Formula & Space group & Method & Enthalpy of formation [eV atom⁻¹] \\
\hline
In$_{3}$Al$_{2}$PSb$_{4}$ & Cm & r2SCAN meta-GGA & -0.27 \\
Ca2AuGa & P4/mmm & GGA-PBEsol & -0.59 \\